DFT results

MgLuPdAg (F-43m) / SevenNet-0 (machine-learned potential) / compression modulus 76 GPa